| formula | case | method | remark | log10 of the relative uptake rate on Mo(110) versus SiO₂ at 150 °C |
|---|---|---|---|---|
| clean molybdenum (110) versus OH-terminated amorphous SiO₂ (4.1 OH/nm²) | initial uptake of tricarbonyl(trimethylenemethane)ruthenium after the inhibitor 3-hexyne (100 Pa; a full layer wherever it stays), precursor gas at 10 Pa | transition-state theory on rev-vdW-DF2//r2SCAN+rVV10 (no better than guessing on published processes) | this method missed its lab check on sticking probabilities; first steps on ideal surfaces, not a film's selectivity; one patch of a glass that a learned potential made; the reference surface relaxed to a lower form; the slab has a lower form; this approach missed its lab check on selectivity; uptake on Mo(110) is rough | -15.9 |